Calculated properties

Formula  Symmetry  Theory  Electronic contribution to the dielectric constant from r2SCAN
pyrochlore Lu2Ge2O7  Fd-3m  r2SCAN  4.10
NaAlSeS  Pna2_1  r2SCAN  3.94